First-principles data

gas-phase reaction S(NMe2) → S + NMe2 by a collision-limit estimate on r²SCAN-D4//PBE0-D3(BJ) (remark: not checked against measurements) => upper limit of log10 k∞ (k∞ in s⁻¹) at 200 °C -17.2, upper limit of log10 k∞ (k∞ in s⁻¹) at 300 °C -11.2, upper limit of log10 k∞ (k∞ in s⁻¹) at 400 °C -7.0
hydroxylated (101) face of α-cristobalite (SiO2) bearing 4.9 Q³ silanols per nm², etch step (*O)2SiF2 + NH3(g) → (*O)SiF2(NH2) + *OH (NH3 breaking the Si-O back bond; once the site has reacted with 1 HF), periodic slab with a lateral area of 1.63 nm² by r²SCAN+rVV10 => Δμz per cell (surface with adsorbed products − initial surface, z pointing out of the surface) 0.27 e Å
a-Si3N4 surface bearing 4.3 NH2 groups and 4.3 NH groups per nm², reaction N-H* + HfCl4 → N-HfCl3* + HCl at a full inhibitor layer of benzotriazole (bound by benzotriazole + NH2* → C6H4N3* + NH3; 3.4 per nm²), less one molecule per cell,, 1.16 nm² slab cell, gas phase at 10 Pa by transition-state theory on r²SCAN+rVV10 (remark: not checked against measurements; from a constrained structure, not a true saddle; its edge-sharing tetrahedra may be unusually reactive; one patch of a glass that a learned potential made; the slab has a lower form; with estimated vibrations) => log10 A (s⁻¹), reaction from the adsorbed state, 250 °C 13.1, log10 of the forward rate constant from the adsorbed state (s⁻¹) at 250 °C 1.5
Ge–Si oxidation by H2O2(aq) in SiGe modeled as the Ge(SiH3)3-SiH3 cluster, 3 additional explicit waters, etchant concentration 1 mol L⁻¹, via a stepwise oxidation mechanism, not the lowest route located by PBE0-D3(BJ)/SMD//B3LYP-D4 (remark: this method missed its lab check; ωB97M-V's barriers for Ge and SiGe are far above those from measured etch rates) => ΔG‡ at 25 °C (maximum rise in G from the reactants or any prior minimum) 111.4 kJ/mol
wolfram in No. 229, O_i defect by PBEsol + defect scattering theory (remark: spin-orbit coupling would change it) => specific residual resistivity (dilute limit) 6.65 μΩ cm per at.%
F-covered Cu(111) at a coverage of 13.7 F atoms/nm², starting from the clean surface, lateral cell area of 0.66 nm² by rev-vdW-DF2//r²SCAN+rVV10 (remark: a rebuilt layer, which a real surface needn't reach; r2SCAN+rVV10 missed its lab check on level shifts) => E_vac − EF 6.50 eV, ΔΦ relative to the unmodified surface 1.44 eV
hydrogen interstitial defect in amorphous In-Ga-Zn oxide of metal composition In:Ga:Zn = 1:1:2 by r2SCAN (remark: a learned potential made the glass; not checked against measurements; in r2SCAN it would probably ionise first at some sites) => σ(Ea,min) over sites for a single metal-to-metal H hop, q = -1 0.31 eV
rutile TiO2 with 2 Gd for Ti and 1 O vacancy in 12 formula units, lowest arrangement found, stress-free, space group P1, the ideal rutile cell's axes a ≤ b, single domain at 0 K and fixed strain by PBEsol (remark: the same calculation in r2SCAN+rVV10 missed its lab check; the rutile cell is partly reconstructed; the rutile cell can't hold a distortion that may lower it; the cell is polar, so this may be a frozen ferroelectric's response; undoped rutile TiO2 comes out much too soft) => lowest principal static k-value 18.9, second-largest principal static dielectric constant 48.8, largest eigenvalue of the static dielectric tensor 69.6
zincblende Ge0.5Si0.5, Li_i defect, ordered structure, +1 charge state, defect concentration 1×10²⁰ cm⁻³, electron-phonon scattering neglected by PBEsol (partly with r²SCAN force constants) + T-matrix and Boltzmann transport (remark: the same calculation in r2SCAN missed its lab check on dopants that give free carriers; the real, disordered material conducts heat much less well) => κph at T = 200 K 139 W/(m·K), κph at T = 400 K 67.8 W/(m·K), κph at T = 600 K 43.9 W/(m·K)
HF-induced splitting of Si(SiH3)2(OH)-GeH3 (SiGe model cluster) at its Si–Ge bond under aqueous conditions, associative attack at 1 molar etchant, with 3 more water molecules included explicitly by ωB97M-V/C-PCM//B3LYP-D4 (remark: this method missed its lab check; the change with temperature is unreliable; ωB97M-V's barriers for Ge and SiGe are far above those from measured etch rates) => log10(k_Eyring/s⁻¹) per bond at 80 °C with 1 mol/L etchant -1.1
amorphous SiOCN with 11% H (modelled as Si40O40N18C10H14), one H2O molecule, at one cell's bottleneck, centred 3.09 Å from the nearest atom of the undisturbed glass, closest contact H to O 2.18 Å by PBE0-D3(BJ) on r²SCAN+rVV10 geometries (remark: not checked against measurements; the glass is a bond-switching model; for the intact gas, which may also react with the glass; the top is approximate, as no saddle converged) => permeation barrier (highest point on the lowest-barrier path through the glass, relative to the free gas) -0.45 eV, migration energy Em (deepest site to the peak of the lowest-barrier path across the glass) 0.32 eV
the gas-phase ion-pair formation e⁻ + AsCl2(NCO) → AsCl2⁺ + NCO⁻ + e⁻ by r²SCAN-D4//ωB97X-D3(BJ) (remark: not checked against measurements) => minimum energy thermochemically required for the reaction at 0 K 8.45 eV
the stacking fault on (0 0 1) with displacement vector 1/4[1 1 0] in C54 TiSi2, with a the shortest axis and c the longest by LAK + Landauer transport (remark: the same calculation in r2SCAN missed its lab check on pure metals' clean boundaries) => ASR (area-specific resistance) 0.908 fΩ m², mean electron reflection probability 32.8 %, areal Landauer conductance 0.3617 ×10¹⁵ S/m²
monoclinic HfO2 in P21/c, Se on O's site, on the O site with 4 Hf neighbours at a mean 2.20 Å, net spin 0 μB at charge +6 and 1 μB at charge +5, in a metastable form at charge +6 by HISS (remark: it has rearranged away from the named sites; one charge is never the lowest (negative U); an unsure charge correction) => mass-weighted displacement ΔQ between charge states +6 and +5 9.24 amu^½ Å, maximum ionic displacement between the +6 and +5 charge states 0.71 Å
a-InGaZnO (In:Ga:Zn = 5:1:3), Zn atom (bonded to 4 O; 2.99 Å from the defect) at an O vacancy (charge +2; the missing O was bonded to 1 Ga and 2 Zn; nearest metals Zn at 2.4 Å, Ga at 2.5 Å, Zn at 2.7 Å, Zn at 3.0 Å and Zn at 3.4 Å) by HSE06 on r²SCAN geometries (remark: such values missed their lab check; a learned potential made the glass; includes a lasting rearrangement of the glass) => nuclear quadrupole coupling constant C_Q of ⁶⁷Zn 24.0 MHz
aqueous protolytic equilibrium [Sc(OH)(H2O)5]²⁺ ⇄ [Sc(OH)2(H2O)4]⁺ + H⁺ by DLPNO-CCSD(T)/CBS//B3LYP-D4 plus ωB97M-V/SMD solvation with no outer waters and a literature proton hydration energy (remark: the same calculation in ωB97M-V/SMD missed its lab check; the method's mean absolute error on like measurements is 4.4 log units; a structure keeps a stray imaginary mode) => negative base-10 logarithm of the acid dissociation constant at 25 °C 5.0